Computed values

Within r2SCAN-D4//ωB97X-D3(BJ), the gas-phase reaction Cu(acac)2 + AlH3 → CuH(acac) + AlH2(acac) (acac: acetylacetonate) (remark: not checked against measurements) is found to have a ΔH of reaction at 298 K of -110.2 kJ/mol. Within PW6B95-D3(BJ)//ωB97X-D3(BJ), the gas-phase protolysis Ti(N(CH3)2)4 + HCOOH → Ti(N(CH3)2)3(HCOO) + HN(CH3)2 (remark: the same calculation in ωB97M-V missed its lab check on transition metals' reaction enthalpies) is found to have a ΔH of reaction at 298 K of -82.8 kJ/mol. the gas-phase reaction Ru(hfac)2(CO)2 + H2 → RuH(hfac)(CO)2 + Hhfac (hfac: hexafluoroacetylacetonato) was studied in r2SCAN-D4//PBE0-D3(BJ) (remark: not checked against measurements), where its enthalpy change of the reaction at 298 K equals 80.4 kJ/mol. the gas-phase reaction MoCl4 + HCOOH → Mo(HCOO)Cl3 + HCl was studied in PBE0-D3(BJ)//ωB97X-D3(BJ) (remark: the same calculation in ωB97M-V missed its lab check on transition metals' reaction enthalpies), where its ΔH of reaction at 298 K equals 19.3 kJ/mol. Within ωB97M-V//PBE0-D3(BJ), the gas-phase reaction SnCl3(NEtMe) → SnHCl3 + MeN=CHMe (remark: not checked against measurements) is found to have an enthalpy change of the reaction at 298 K of 80.9 kJ/mol, a Δ_rG (298 K, 1 bar) of 31 kJ/mol, a Δ_rG (500 K, 1 bar) of -6 kJ/mol and a Δ_rG (700 K, 1 bar) of -42 kJ/mol. Within ωB97M-V//PBE0-D3(BJ), the gas-phase reaction CH3CH(CH3)OH → CH3CHCH2 + H2O (remark: not checked against measurements) is found to have a molar reaction enthalpy at 298 K of 56.6 kJ/mol. the gas-phase reaction CH3C(CH3)C(CH3)CH3 → CH3C(CH2)C(CH3)CH3 + H was studied in ωB97M-V//PBE0-D3(BJ) in PySCF (remark: not checked against measurements), where its molar reaction enthalpy at 298 K equals 355.1 kJ/mol. Within PW6B95-D3(BJ)//ωB97X-D3(BJ), the gas-phase protolysis IrF6 + CH3CH(CH3)OH → Ir(CH3CH(CH3)O)F5 + HF (remark: the same calculation in ωB97M-V missed its lab check on transition metals' reaction enthalpies; strong spin-orbit coupling is left out) is found to have a ΔH of reaction at 298 K of -74.7 kJ/mol. the gas-phase reaction ZnHEt → ZnH2 + C2H4 was studied in ωB97M(2)//PBE0-D3(BJ) (remark: not checked against measurements), where its enthalpy change of the reaction at 298 K equals 106.3 kJ/mol. Within r2SCAN+rVV10//PBE0-D3(BJ), the gas-phase reaction HfCl3 → HfCl2 + Cl (remark: not checked against measurements) is found to have a molar reaction enthalpy at 298 K of 523.9 kJ/mol. Within rev-vdW-DF2//PBE0-D3(BJ), the gas-phase reaction CH3C(CH2)CCH → CH2C(CH2)CCH + H (remark: not checked against measurements) is found to have a molar reaction enthalpy at 298 K of 368.0 kJ/mol. the gas-phase reaction Si(CH3)2(N(CH3)2)2 + Si(OH)(OSiH3)3 → Si(OH)(CH3)2(N(CH3)2) + Si(OSiH3)3(N(CH3)2) (second reactant: a molecular model of a lone silanol; surface modeled: silica) was studied in r2SCAN-D4//ωB97X-D3(BJ) (remark: not checked against measurements), where its ΔH of reaction at 298 K equals -4.9 kJ/mol. the gas-phase reaction Cu(acac)2 + H2O → Cu(OH)(acac) + Hacac (acac: acetylacetonato) was studied in r2SCAN-D4//PBE0-D3(BJ) (remark: not checked against measurements), where its enthalpy change of the reaction at 298 K equals 99.6 kJ/mol. Within PBE0-D3(BJ), the gas-phase reaction cyclo[CH(CH2CH3)CH2CH2CH2CH2CH2] → cyclo[CH(CH2)CH2CH2CH2CH2CH2] + CH3 (remark: not checked against measurements) is found to have a molar reaction enthalpy at 298 K of 362.7 kJ/mol and a ΔrS at 298 K, 1 bar of 172 J/(mol K). the gas-phase reaction V(vinyl)4 → VH(vinyl)3 + C2H2 was studied in ωB97M-V//PBE0-D3(BJ) (remark: not checked against measurements), where its enthalpy change of the reaction at 298 K equals 170.4 kJ/mol, its Δ_rG (298 K, 1 bar) equals 132 kJ/mol, its Δ_rG (500 K, 1 bar) equals 102 kJ/mol and its Δ_rG (700 K, 1 bar) equals 72 kJ/mol. the gas-phase protolysis Ir(EtCp)(chd) + N2H4 → Ir(NH2NH)(chd) + EtCpH (EtCpH: 1-ethylcyclopentadiene, chd: 1,3-cyclohexadiene) was studied in PBE0-D3(BJ)//ωB97X-D3(BJ) (remark: the same calculation in ωB97M-V missed its lab check on transition metals' reaction enthalpies), where its ΔH of reaction at 298 K equals 157.5 kJ/mol.